Within r2SCAN+rVV10, amorphous silicon-nitrogen (83 at.% Si and 17 at.% N, mass density 2.395 g cm⁻³) (remark: a learned potential made the glass) is found to have a Young's modulus of 128 GPa, an average coordination number Z of 3.82, an average bond distance of 2.209 Å, an E_form of -0.0511 eV/atom and a calculated pressure of -1.6 GPa.